Calculations on BiSb3 in Pmm2 with r2SCAN+rVV10 yield a calculated E_gap of 0.00 eV.
Calculations on Rb2AlBr5 in I4mm with r2SCAN+rVV10 yield a calculated E_gap of 3.75 eV.
With HSE06, we obtain for Tl2GaCrO6 in C2/m a calculated E_gap of 1.24 eV.
Calculations on Ge7Si9 in P1 with HSE06 yield a calculated E_gap of 1.02 eV.
With r2SCAN+U, we obtain for CrHfVO6 in P42nm a calculated E_gap of 0.86 eV.
Calculations on MnIr5Ga4 in P4/mmm with r2SCAN yield a calculated E_gap of 0.00 eV.
With HSE06, we obtain for TlZnScF6 in Imma a calculated E_gap of 6.04 eV.
With HSE06, we obtain for RbUOSe2 in P21/m a calculated E_gap of 2.65 eV.
Calculations on C5H5CoN2S2 in P21/c with r2SCAN+rVV10 yield a calculated E_gap of 1.73 eV.
With r2SCAN+rVV10, we obtain for K3VS4 in Pnma a calculated E_gap of 1.84 eV.
Calculations on Sr3Au2P4 in C2/m with r2SCAN yield a calculated E_gap of 0.00 eV.
With r2SCAN+rVV10, we obtain for RbK3Np2Se6 in C2/m a calculated E_gap of 0.90 eV.
Calculations on rhombohedral CoZrF6 with HSE06 yield a calculated E_gap of 5.11 eV.
With HSE06, we obtain for Ag2CrCl6 in P-1 a calculated E_gap of 0.10 eV.
Calculations on C22H18Br2N2O8 in C2/m with HSE06 yield a calculated E_gap of 3.32 eV.
With HSE06, we obtain for Li2PdH2 in I4/mmm a calculated E_gap of 0.00 eV.
Calculations on BaIrAsF in P4/nmm with r2SCAN yield a calculated E_gap of 0.00 eV.
With HSE06, we obtain for La6N3S4Br in Pnma a calculated E_gap of 2.21 eV.
Calculations on LaRhSb2 in P4/nmm with HSE06 yield a calculated E_gap of 0.00 eV.
Calculations on Li7VN4 in P42/nmc with HSE06 yield a calculated E_gap of 3.47 eV.
With HSE06, we obtain for ThNBr in P4/nmm a calculated E_gap of 3.62 eV.
Calculations on CsAgBeF4 in P21/m with HSE06 yield a calculated E_gap of 4.67 eV.
With r2SCAN, we obtain for Ti4C3P in R-3m a calculated E_gap of 0.00 eV.
With HSE06, we obtain for Cs2Li2GeS4 in P-1 a calculated E_gap of 3.67 eV.